Calculated properties

single-layer GaSe covered by an antiparallel HfSe2 monolayer in the AbbA BaC arrangement, anion positions in capital letters, lowest plane first, strained to remove the lattice mismatch | HSE06 on r2SCAN+rVV10 geometries (remark: not checked against measurements) | theoretical band-gap energy: 1.28 eV
N_O + F near the interface of amorphous Al2O3 on amorphous InGaZnO4, within non-crystalline InGaZnO4, 0.2 Å from interface no. 1 | r2SCAN (remark: one site in one model; shallow levels aren't counted; includes a wider rearrangement of the stack; its depth differs with its charge) | Fermi-level-independent charge state in the band gap of amorphous InGaZnO4: 4 e
zinc blende SiGe, nickel replacing silicon (Ni_Si), ordered alloy, total magnetic moment 1 μB for q = -1 and 2 μB for q = -2 | HISS (remark: the spin is unsure; the carrier changes its orbital on the way; from an extrapolated curve; such barriers missed their lab check, and real ones can be far lower) | classical hole capture barrier at charge -2 from the configuration coordinate diagram: 0.70 eV
amorphous InGaZnO4, O atom (bonded to 2 In, 1 Ga and 1 Zn; 3.51 Å from the defect) at interstitial H (charge -1; as a hydroxyl; nearest metals Ga at 2.6 Å, Zn at 2.6 Å, Zn at 2.8 Å, In at 2.9 Å and In at 3.1 Å) | LAK on r2SCAN geometries (remark: such values missed their lab check; a learned potential made the glass; metals trap two of the electrons, and in HSE06 such forms are almost never as stable as charge +1) | oxygen-17 quadrupolar coupling C_Q: -1.76 MHz
cubic Al3Sc (No. 221), interstitial helium (He_i), energetically preferred site, He with 6 neighboring Al | r2SCAN | shortest He-Al interatomic distance: 2.21 Å | He offset from the nearest ideal Al position: 2.04 Å
m-HfO2, copper replacing hafnium (Cu_Hf), charge +1, spin 1, about C1 symmetry, nucleus: O with 2 Hf at 2.06 to 2.09 Å and 1 O at 2.30 Å, 2.71 Å from the atom with the most spin | DD-PBE0 on HSE06 geometries (remark: a lower, rearranged state exists; the ground state is unsure) | ¹⁷O isotropic hyperfine coupling constant: -21.8 MHz | ¹⁷O axial hyperfine parameter b with A∥ = a + 2b: -56.6 MHz | ¹⁷O quadrupole coupling constant: -12.2 MHz | atomic spin population (Voronoi partitioning): 0.731 electrons
H-passivated Si(111) (one H per top Si atom) in which 5.2 H/nm² have been swapped for F, removal of one surface atom as SiF4(g), lateral cell area of 1.15 nm² | HSE06//r2SCAN+rVV10 (remark: not checked against measurements; an upper bound) | lowest-energy removal cost among the sites examined, any ligands taken off the surface: 5.11 eV
gaseous SeO, name: selenium monoxide | B2GP-PLYP-D3(BJ)//ωB97X-D3(BJ) (remark: the singlet is spin-contaminated, so the true gap is probably about twice this) | singlet–triplet splitting ΔEST (singlet minus triplet, no ZPE): 0.31 eV
gaseous SiS, name: silicon monosulfide | ωB97X-D3(BJ) | Si Hirshfeld charge: 0.25 e | S Hirshfeld charge: -0.25 e
a-SrTiO3, reaction Sr-O + H2O → Sr-OH + H-O of one molecule with one Sr-O bond, one Sr–O bond (2.76 Å, chosen for a low saddle-point energy), Sr under attack 7-fold coordinated by O, leaving O shared by 2 Ti and 2 Sr at 93°, 95° and 135° to the bond | r2SCAN+rVV10 (remark: barely checked against measurements; a learned potential made the glass; other bonds change too; probably about 0.2 eV too low, to judge by coupled cluster on molecules; the search is unsure in glasses with a metal; the attacked bond doesn't fully break) | reaction barrier measured from the free molecule and the empty glass: -0.74 eV | energy barrier relative to the most stable pre-reaction complex at the bond: 0.24 eV
chlorine impurity at the CSL Σ3 (111)[1-10] symmetric tilt boundary in face-centred cubic iridium, most stable site, solute coverage of 1 atom per 0.77 nm² | r2SCAN | d_min(Cl-Ir) at the Cl solute: 2.33 Å | Bader charge on the Cl solute atom: -0.33 e | Voronoi volume VV of solute Cl: 14.7 Å3
clean tungsten (110) surface, reaction SiMe2(NMe2)2 → SiMe2(NMe2)* + NMe2* (SiMe2(NMe2)2 = bis(dimethylamino)dimethylsilane), lateral cell area: 1.13 nm² | RPBE//r2SCAN+rVV10 (remark: not checked against measurements) | ΔE, separated reactants → adsorbed products, annealed surface: -0.60 eV
hexagonal Hf5NiSn3 (No. 193), crystal structure from r2SCAN | PBEsol + Boltzmann transport with a constant mean free path (remark: the same calculation in r2SCAN missed its lab check; so anisotropic that a polycrystal's value can lie far from the mean) | apparent carrier concentration from the magnitude of the mean Hall coefficient at 295 K: 30.8 ×10²² cm⁻³ | Hall mobility μH at 295 K per nanometer of mean free path: 0.121 cm² V⁻¹ s⁻¹
isolated neutral Li–Cl diatomic system, state: lowest found, energy reference: free atoms | scalar-relativistic PBE0 (remark: not checked against measurements) | pair interaction energy at an interatomic distance of 0.6 Å: 97.28 eV | pair interaction energy at an interatomic distance of 0.7 Å: 61.48 eV | pair interaction energy at an interatomic distance of 0.8 Å: 41.76 eV | pair interaction energy at an interatomic distance of 0.9 Å: 29.19 eV | pair interaction energy at an interatomic distance of 1 Å: 19.54 eV | pair interaction energy at an interatomic distance of 1.1 Å: 11.97 eV
one fluorine atom introduced into the amorphous TaN structure, without quantum tunnelling, averaged across cells | PBEsol + harmonic transition-state theory on rescaled r2SCAN geometries and vibrations (remark: not checked against measurements; an unconverged hop may be higher; leaves out a cell with no converged saddle; for H in metallic glasses such barriers are mostly above the measured ones; a learned potential made the glass; may be off by several orders of magnitude) | decadic logarithm of the 25 °C diffusion constant in m²/s: -52.9 | decadic logarithm of the 100 °C diffusion constant in m²/s: -43.6 | decadic logarithm of the 400 °C diffusion constant in m²/s: -27.1
amorphous In-Ga oxide (In:Ga = 1:1), H atom (neighbours In at 2.21 Å (which has 5 O); nearest O at 2.60 and 2.63 Å; H at 0.843 Å) at an O vacancy holding two H (charge +1; as H2; the missing O was bonded to 3 Ga; nearest metals Ga at 1.8 Å, Ga at 2.2 Å, Ga at 2.3 Å, Ga at 3.3 Å and In at 3.4 Å) | HSE06 on r2SCAN geometries (remark: not checked against measurements; a learned potential made the glass; it may ionize in a larger cell; this form is never the stable one in HSE06) | ¹H a_iso: 181 MHz | smallest-magnitude principal value of the ¹H hyperfine tensor: 173 MHz | principal value of A(¹H) with the second-largest magnitude: 174 MHz | principal ¹H hyperfine coupling constant of greatest magnitude: 196 MHz
aqueous cleavage of the Si-O bond of Si(OH)-O at a bridgehead of the cage Si(OSiH2O)3SiH (a cluster model of SiO2) by HF, 3 additional explicit H₂O, etchant at 1 mol L⁻¹, associative reaction path | LC-ωPBE-D3(BJ)/SMD//B3LYP-D4 (remark: this method missed its lab check; in ωB97M-V/SMD it lies below a neighboring minimum, so is no barrier from that side) | G_rel of transition state 2 (H transfer and Si–O bond rupture, 25 °C, zero at the isolated reactants): 45.4 kJ/mol
dissociation of star-shaped C4* into CCC* and C* on Mo(321), star-C4: three bare carbon atoms around a fourth | rev-vdW-DF2 (remark: not checked against measurements) | ΔEr (each adsorbed species calculated separately): -1.31 eV
single K atom on defective monolayer h-BN (divacancy, free-standing) | rev-vdW-DF2 on r2SCAN+rVV10 geometries (remark: not checked against measurements) | permeation barrier across the sheet, referenced to the landing site: 4.64 eV
gaseous NiFCl⁻, doublet, anion of: chlorofluoronickel | ωB97X-D3(BJ) | Ni Hirshfeld charge: -0.09 e | F Hirshfeld charge: -0.45 e | Cl Hirshfeld charge: -0.46 e | Hirshfeld spin density on Ni: 0.94 | Hirshfeld spin density on F: 0.03 | Hirshfeld spin density on Cl: 0.03
the gas-phase dissociative ionization e⁻ + Y(OH)3 → Y(OH)2 + OH⁺ + 2 e⁻ | B2GP-PLYP-D3(BJ)//ωB97X-D3(BJ) (remark: not checked against measurements) | minimum energy thermochemically required for the reaction at 0 K: 18.20 eV
cation–anion co-doped tetragonal ZrO2 (P42/nmc) with Ta on 12.5% of cation sites and N on 6.25% of anion sites, no applied stress, one SQS realization with cell contents Zr28Ta4O60N4 | r2SCAN+rVV10 | Z*(Ta), mean: 6.04 e | Z*(Zr), mean: 5.48 e | Z*(O), mean: -2.74 e | Z*(N), mean: -3.21 e
amorphous In-Zn-O with In:Zn = 1:1, O atom (neighbours Zn at 1.96 Å (which has 4 O), In at 2.12 Å (5 O), In at 2.13 Å (5 O), In at 2.23 Å (5 O); 3.53 Å from the defect) at an O vacancy (charge +2; the missing O was bonded to 4 In; nearest metals In at 1.8 Å, In at 2.3 Å, In at 2.7 Å, In at 2.7 Å and In at 3.4 Å), convolved with a 1 eV broadening function, energies calibrated on the observed peak of ZnO | LAK with a full core hole on r2SCAN geometries (remark: not checked against measurements; a learned potential made the glass; the structure isn't a minimum in HSE06; includes a lasting rearrangement of the glass) | O K-edge XANES peak height (absolute cross section, peak 1 of 2): 1.10 Mb | O K-edge XAS intensity at the top of peak 2 of 2 (as a cross section): 0.84 Mb
cubic NiSi2 (No. 225), free-standing (110) nanofilm (thickness 3.05 nm), 16 atomic layers thick, [1-10] transport at 300 K, states projected onto atom-centered spheres | r2SCAN | proportion of the total ballistic conductance G_bal on the Ni and Si atoms of plane 7 from the top: 7.0 % | proportion of the total ballistic conductance G_bal on the Ni and Si atoms of plane 8 from the top: 6.6 %
a 3-layer stack of MoSe2 in AbA BcB CbC stacking, sites lettered from the bottom, anions in capitals | LDA (remark: not checked against measurements) | interlayer distance between the facing atomic planes of layers 1 and 2 from the bottom: 3.044 Å | interlayer distance between the facing atomic planes of layers 2 and 3 from the bottom: 3.047 Å
gas-phase dissociative electron attachment e⁻ + SnH3Ph → SnH3 + Ph⁻ | B2GP-PLYP-D3(BJ)//ωB97X-D3(BJ) (remark: not checked against measurements) | minimum energy thermochemically required for the reaction at 0 K: 2.33 eV
RuAl(110) (clean surface), C atom (in C4O4W; bonded to O and W; one of 3 alike) of reacted W(CO)6 (split into C4O4W (on Al and Ru) and 2 × CO (on Ru)), coverage 1.00 × 10¹⁴ cm⁻² | PBEsol ΔSCF on r2SCAN+rVV10 geometries (remark: its lab check passed, but had no case like this; other products may be lower) | binding energy of the C 1s photoemission line (zero at the Fermi level, calibrated using one measured line): 285.25 eV
the reaction TaBr5* + AlI3* → AlBrI3* + TaBr4* on Al-terminated Al3Ta(110) | harmonic transition-state theory on RPBE//rev-vdW-DF2 (remark: further bonds break past the saddle) | log10 of the forward rate constant in site⁻¹ s⁻¹ at 200 °C and unit coverages: 0.3 | log10 of the forward rate constant in site⁻¹ s⁻¹ at 300 °C and unit coverages: 2.4 | log10 of the forward rate constant in site⁻¹ s⁻¹ at 400 °C and unit coverages: 3.9
amorphous oxide with a metal composition of In:Ga:Zn = 2:3:1, In atom (bonded to 6 O; 3.74 Å from the defect) at an O vacancy holding one H (charge -1; as H on metal; the missing O was bonded to 1 In and 2 Ga; nearest metals Ga at 1.6 Å, Ga at 2.2 Å, In at 2.5 Å, Ga at 2.7 Å and Ga at 3.5 Å) | LAK on r2SCAN geometries (remark: such values missed their lab check, which had only other elements; a learned potential made the glass; it may ionize in a larger cell; metals trap two of the electrons, and in HSE06 such forms are almost never as stable as charge +1) | ¹¹⁵In quadrupolar coupling constant C_Q: 303 MHz
amorphous In-Zn-O with In:Zn = 1:5, Zn atom (bonded to 4 O at 1.93 to 2.03 Å), pristine structure from quench run 1 | HSE06 on r2SCAN geometries (remark: such values missed their lab check; a learned potential made the glass) | zinc-67 quadrupolar coupling C_Q: 24.4 MHz
vapor-phase elimination of atomic O from COCl2 to give CCl2 | ωB97M-V//ωB97X-D3(BJ) (remark: not checked against measurements) | BDE at 0 K: 7.18 eV
dissociative attachment of a free electron to CHFBrI (gas phase, products CFBrI⁻ and H) | r2SCAN-D4//ωB97X-D3(BJ) (remark: not checked against measurements) | minimum energy thermochemically required for the reaction at 0 K: 1.42 eV